* Ba2SrTi3O9 (space group Cmmm), at 12 GPa: r2SCAN volume per atom 11.8 A^3/atom
* trigonal HfVS4 (space group P-3m1, #164), -2.4% biaxial strain in the (0001) plane: rev-vdW-DF2 volume per atom 18.8 A^3/atom